Calculated properties

| formula | case | functional | remark | In 3d XPS binding energy shift vs. the mean over In atoms in the defect-free film [eV] |
|---|---|---|---|---|
| amorphous In-Ga oxide (In:Ga = 3:1) | In atom (neighbours O at 2.04, 2.15, 2.17, 2.21 and 2.27 Å; nearest metal Ga at 2.97 Å; 2.4 Å from the defect) at an O vacancy (charge +2; the missing O was bonded to 2 In and 1 Ga; nearest metals In at 2.3 Å, Ga at 2.3 Å, In at 2.4 Å, Ga at 3.2 Å and In at 3.4 Å) | r2SCAN ΔSCF | not checked against measurements; a learned potential made the glass; includes a lasting rearrangement of the glass; without the cell's charged background, about 0.2 eV higher per unit of positive charge | 0.64 |